Simulation summary

Tl2U2O7 (C2/m) by DFT-r2SCAN → effective hole mass 25° away from the [101] direction 1.5 m_0, mh* (∥ b) 2.0 m_0, effective hole mass 16° away from the [10−1] direction 2.3 m_0